Computed values

LDA predicts that C20H19NO4 (P-1) (-3.6% biaxial strain in the (010) plane, other dimensions held) (remark: doubtful) has an electron effective mass m* of 5.83 m0.